With DFT (r2SCAN), we obtain for Y4Ge2N in I4/mmm an interband part of Im ε(ω) at a photon energy of 0.5 eV of 37, an interband part of Im ε(ω) at a photon energy of 0.75 eV of 19, an interband part of Im ε(ω) at a photon energy of 1 eV of 12, an interband part of Im ε(ω) at a photon energy of 1.25 eV of 9.0, an interband part of Im ε(ω) at a photon energy of 1.5 eV of 11 and an interband part of Im ε(ω) at a photon energy of 2 eV of 14.
With hybrid DFT (HSE06), we obtain for BaLaCuCoO5 in P4mm a calculated E_gap of 2.4 eV.
Calculations on Rb2SrCr3H12 in R-3m with DFT (r2SCAN) yield an average volume per atom of 13 Å³ per atom.
With r2SCAN+rVV10, we obtain for PbSc2Te4 in Cmcm a Pb 6s orbital occupancy per atom of 2.0, a lead 6s band centre (filled states only, valence band top at zero) of -7.90 eV, a Pb 6p orbital occupancy per atom of 1.7, a Sc 3d orbital occupancy per atom of 1.7, a scandium 3d band centre (filled states only, valence band top at zero) of -2.45 eV and a Te 5s orbital occupancy per atom of 1.8.
With DFT (r2SCAN), we obtain for Zr4IrAu in P4/mmm a formation energy of -0.6 eV/atom.
With DFT (r2SCAN), we obtain for LaPtAu11 in C2/m a La 5d projected DOS at the Fermi level (states/eV per La atom) of 0.50, a La 4f projected DOS at the Fermi level (states/eV per La atom) of 0.074, a Pt 5d projected DOS at the Fermi level (states/eV per Pt atom) of 0.36 and an Au 5d projected DOS at the Fermi level (states/eV per Au atom) of 0.080.
With DFT (r2SCAN), we obtain for SrRhAg in Imma a DOS at EF of 0.71 per eV per atom.
Calculations on C15H14N2O2 in P-1 with r2SCAN+rVV10 yield an E_above_hull of 228 meV/atom, an energy of cohesion of 5.06 eV/atom and a crystallographic density Dx of 1.38 g/cc.